Compound  System  Theory  Remark  Result
CCdTi2 MAX phase  r2SCAN structure  r2SCAN+SOC + Boltzmann transport with a constant mean free path  not checked against measurements  [ρ(B) − ρ(0)]/ρ(0) (orbital, B ⊥ J, mean of three axes, Bλ = 100 T nm) 2.8 %; [ρ(B) − ρ(0)]/ρ(0) (orbital, B ⊥ J, mean of three axes, Bλ = 1000 T nm) 75 %; orbital magnetoresistance with field parallel to current (average of three axes, B times mean free path = 100 T nm) 0.54 %; orbital magnetoresistance with field parallel to current (average of three axes, B times mean free path = 1000 T nm) 9.1 %
amorphous HfO2 surface bearing 6.7 OH groups per nm²  reaction Hf(NMe2)4 → HfC8H24N4(H)* (in which the surface's O-H bond parts, with what it took from the surface in brackets; Hf(NMe2)4 = tetrakis(dimethylamido)hafnium) at a full inhibitor layer of pivalic acid (bound by tBuCOOH + OH* → C5H9O2* + H2O; 3.3 per nm²), less one molecule per cell,, 1.19 nm² cell, gas at 10 Pa  transition-state theory on ωB97M-V//r2SCAN+rVV10  not checked against measurements; a product has no bond to the surface, and might desorb; an unconfirmed saddle; one patch of a glass that a learned potential made; the product can fall back, so it assumes a further step that takes 1 s; with estimated vibrations  log₁₀ of the net reaction rate per surface site (s⁻¹) at 150 °C, side reactions ignored -14.4; log₁₀ of the net reaction rate per surface site (s⁻¹) at 250 °C, side reactions ignored -15.6; log₁₀ of the net reaction rate per surface site (s⁻¹) at 350 °C, side reactions ignored -16.5